DFT results

crystal	symmetry	functional	remark	result	experiment
Fe2Pt3	I4/mmm, #139	r2SCAN	-	density of states within about 0.2 eV of the Fermi level 0.612 states/eV per atom; spin polarisation near the Fermi level -49.31 %; largest spin moment on one atom 3.322 μB	-
D1a MoNi4	-	r2SCAN	-	lattice constant a 5.671 Å; lattice constant c 3.521 Å; density 9.699 g/cm³; mean distance to the nearest neighbour 2.507 Å	a = 5.73, c = 3.57 Å (D1a)
SrBa2PbTeSe3	Pm, #6	HSE06	without LO-TO splitting	top optical phonon 145 cm⁻¹	-
LaFeF6	Fm-3m	CAM-B3LYP	-	net moment 0.6 μB per atom	-
LaY3Pd4O10	Pm, #6	r2SCAN	-	static permittivity 18	-
TaAg2	Cmcm	SOGGA	-	transverse speed of sound in a polycrystal 1.986 km/s; elastic Debye temperature 260.8 K	-
Ta5Mo2	I4/mmm, #139	r2SCAN	-	volume 17 Å³ per atom	-
CdSc2O	R3m, #160	PBEsol	without LO-TO splitting	top optical phonon 443 cm⁻¹	-